r2SCAN+rVV10 predicts that a surface O atom (bonded to Si, and to Sn of the adsorbate; 0.3 Å below the adsorbate-free surface's top heavy atom) beside the adsorbed product of the step Sn-O-H* + Hf(NMe2)4 → Sn-O-Hf(NMe2)3* + HNMe2 (earlier: SnCl4 binds at O-H and loses Cl as HCl, then H2O replaces the grafted group's Cl with OH, releasing HCl (three times)) on α-cristobalite SiO2(101) with 4.9 single silanols per nm² (coverage 0.61 per nm²) (remark: the product may have lower forms) has a bond length O-Si of 1.60 Å and a bond length O-Sn (to the adsorbate) of 1.97 Å.